defect stannite ZnIn₂Se₄
functional: DFT (PBEsol)
relative energy E_rel (reference: Aem2 structure): -8.460 meV per atom